Computed values

According to VASP (mBJ), 0.5 µm of InP, doped to 3e16 cm⁻³ has a breakdown voltage of 27.6 V, a log10 of the tunnelling current at breakdown of -13 A/cm² and an electrons' drift velocity at breakdown of 0.532 10⁷ cm/s.